Simulation summary

amorphous oxide with a metal composition of In:Ga:Zn = 2:3:1, O atom (neighbours Ga at 1.85 Å (which has 4 O), Ga at 1.91 Å (4 O), In at 2.29 Å (5 O); 1.82 Å from the defect) at an O vacancy (charge +2; the missing O was bonded to 1 In, 2 Ga and 1 Zn; nearest metals Ga at 1.9 Å, Ga at 2.2 Å, Zn at 2.3 Å, In at 2.7 Å and Ga at 3.0 Å)
functional: r2SCAN ΔSCF
remark: not checked against measurements; a learned potential made the glass; without the cell's charged background, about 0.2 eV higher per unit of positive charge
O 1s binding energy relative to the average for oxygen in the defect-free film: 0.78 eV

complexation equilibrium [Ni(H2O)6]²⁺ + H3SiO4⁻ ⇌ [Ni(H3SiO4)(H2O)5]⁺ + H2O in water, ligand, in any protonation state: silicate
functional: PBE0-D3(BJ)/SMD//B3LYP-D4 with no outer waters
remark: the same calculation in ωB97M-V/SMD missed its lab check; the method's mean absolute error on like measurements is 8.8 log units
log10 of the stability constant at 25 °C: 10.8

W [Im-3m, no. 229], under uniaxial strain perpendicular to (100), in-plane lattice parameters fixed
functional: r²SCAN
longitudinal elastic constant CL in the small-strain limit: 567 GPa

the gas-phase dissociation CH2FCH2 → CH2F + CH2, parent molecule: 2-fluoroethyl radical
functional: CCSD(T)//ωB97X-D3(BJ)
remark: not checked against measurements
BDE at 0 K: 4.25 eV

pseudomorphic Al0.25Ga0.75N on GaN(0001), N atom (bonded to 1 H at 1.00 Å and 3 Ga at 1.95 to 1.96 Å; bonded to the added H; 1.2 Å into the GaN from the interface at the N face (000-1) of GaN) at interstitial H (charge +1; 0.2 Å into the GaN from the interface at the N face (000-1) of GaN) in a stack
functional: PBEsol ΔSCF on HSE06 geometries
remark: atoms' shifts narrowly missed their lab check; one small model of the interface; the alloy is an ordered stand-in
N 1s CLS vs. the mean BE in the defect-free GaN interior: 1.05 eV
N 1s core-level shift in the initial-state approximation, relative to the average for atoms inside the GaN in the absence of the defect: 0.66 eV
N 1s core-level shift due to final-state screening, measured from the interior average of the GaN with the defect absent: 0.39 eV

pair of neutral Xe and Re atoms in vacuum, energy: CM frame, scattering: classical, potential: repulsive part, state: lowest found
functional: scalar-relativistic r2SCAN
remark: not checked against measurements
momentum-transfer cross section at 100 eV: 5.92 Å²
momentum-transfer cross section at 300 eV: 3.82 Å²
momentum-transfer cross section at 1000 eV: 2.18 Å²
momentum-transfer cross section at 3000 eV: 1.23 Å²

gas-phase dissociation ZnMe(GeH3)⁻ → Zn(GeH3) + CH3⁻
functional: ωB97M-V//ωB97X-D3(BJ)
remark: not checked against measurements
dissociation energy D_0: 2.97 eV

one Pd atom filling a monovacancy 4.4 Å beneath the Mo(110) surface
functional: RPBE on rescaled rev-vdW-DF2 geometries
remark: the same calculation in rev-vdW-DF2 missed its lab check on pure metals
reaction energy ΔE for host + Pd(s) → Pd-substituted host + Mo(s): 0.88 eV

BO adsorbed on the Si-terminated (112) surface of tetragonal WSi2
functional: rev-vdW-DF2
net QTAIM charge on the adsorbate: -1.25 e
change in work function due to adsorption of one adsorbate per 1.24 nm²: 0.09 eV
highest harmonic vibrational frequency of the adsorbate: 1227 cm⁻¹

the gas-phase reaction SiMe2(OMe)2 + HF → SiMe2F(OMe) + MeOH
functional: PBE0-D3(BJ)
remark: not checked against measurements; the barrier from the reactants' complex may be much higher
one-step barrier height in enthalpy at 298 K with respect to the free reactants: 51.6 kJ mol⁻¹
entropy of activation at 298 K and 1 bar (elementary step, from separated reactants): -154 J/(mol K)

perovskite BaTiO3 with 6 Hf for Ti in 8 formula units, one quasi-random cell, stress-free, space group Pmc21, pseudocubic axes a ≤ b ≤ c, single domain at 0 K and fixed strain
functional: LDA
remark: not checked against measurements; the cell is polar, so this may be a frozen ferroelectric's response; its symmetry isn't settled
εr along a between E = −1 and +1 MV/cm: 66.1
polarization change ΔP along a under an applied field of 1 MV/cm: 5.76 μC/cm2
energy storage density (ESD) for a field of 1 MV/cm parallel to a: 2.80 J/cm³

(0001)-oriented β-Si3N4 with surface concentrations of 6.0 × 10¹⁴ NH2/cm² and 6.0 × 10¹⁴ NH/cm², O atom (in C9H21O3Ti; bonded to C and Ti; one of 3 alike) of the adsorbed product of the step N-H* + Ti(OiPr)4 → N-Ti(OiPr)3* + iPrOH, areal coverage of 0.67 per square nanometer
functional: PBEsol ΔSCF on r2SCAN+rVV10 geometries
remark: not checked against measurements; the product may have lower forms
core-level O 1s binding-energy shift (relative to O bonded to C and Ti in gaseous Ti(OiPr)4): -1.13 eV

3C-SiC [F-43m], B on C's site, 3C polytype, charge +1, spin 1, about C3v symmetry, nucleus: C with 4 Si at 1.88 to 1.90 Å, 3.09 Å from the atom with the most spin, mean of 6 alike
functional: r2SCAN on HSE06 geometries
remark: the ground state is unsure; in a test radical the isotropic part was over 25% off the all-electron value
¹³C Fermi contact term a: 8.58 MHz
dipolar ¹³C hyperfine coupling constant T (A∥ = a_iso + 2T): 3.83 MHz

oxygen vacancy in TaN(001)/a-Al2O3/TaN(001) stack with 4.8 extra O atoms per nm², 2.0 Å from the terminating plane of the electrode at interface 1, local bonding 2 Al + 1 Ta, density per area 8.0×10¹³ cm⁻²
functional: r²SCAN
remark: one site in one model; includes another atom's leaving its site; includes a wider rearrangement of the stack; not checked against measurements
defect formation energy at the electrode Fermi level, referenced to O2 molecules: 5.31 eV
E_scav(O), this site → interstitial in the electrode interior (negative = exothermic): 4.32 eV
reaction energy for moving this site's oxygen atom to the nearer interface (negative = exothermic): 2.41 eV

pair of neutral B and N atoms in vacuum, most stable electronic state found, E = 0 for the dissociated atoms
functional: scalar-relativistic CCSD(T)
remark: not checked against measurements; less sure, as one determinant describes the pair poorly
interatomic potential at 0.15 Å: 1517.9 eV
interatomic potential at 1.1 Å: -2.523 eV

a-Al2O3 (7.2 F/nm²), F atom (bonded to Xe) of intact adsorbed XeF2, areal coverage of 0.90 per square nanometer
functional: r2SCAN+rVV10
remark: one small patch, and a learned potential made the glass; the surface is metastable, as it has a lower form; at best metastable, as a reacted form is lower
fluorine–xenon bond length: 1.93 Å
height above the topmost non-hydrogen atom of the adsorbate-free surface: 1.8 Å